DFT results

Formula  Symmetry  Theory  C_abs/V of a small sphere in water (400–700 nm) [μm²/μm³]  C_abs/V of a small sphere in water (700–1350 nm) [μm²/μm³]
Sc3Zn2In4  C2/m  DFT (r2SCAN)  13  5.5